First-principles data

Formula, Space group, Case, Method, Remark, Substitution energy E_sub [eV]
chalcopyrite CuGaS2, -, "lithium incorporated on the gallium sublattice, 1 out of 8", PET-OMat-S (machine-learned potential), -, 0.0
TaMoSi, P-62m, "manganese incorporated on the molybdenum sublattice, 1 out of 9", DFT (r2SCAN), -, 0.4
ordered ScP0.5As0.5, R-3m, "antimony incorporated on the phosphorus sublattice, 1 out of 13", DFT-LDA, doubtful: it includes the strain energy of another functional's geometry, 1.6
Nb5Si3, Fmmm, "magnesium incorporated on the silicon sublattice (9-fold site), 1 out of 12", DFT (PBEsol), -, 3.5